Computed values

crystal	space group	case	method	result
Zr2Nb2Ru	I4/mmm	99Ru Mössbauer spectrum	r2SCAN	isomer shift against Ru metal (Ru) -0.07 mm/s; quadrupole coupling (Ru) -0.35 mm/s; field gradient Vzz (Ru) -4.51 ×10²¹ V/m²; field gradient's asymmetry (Ru) 0.00
Mg5VCl12	C2/m	-	r²SCAN+U+rVV10	formation energy -2.07 eV/atom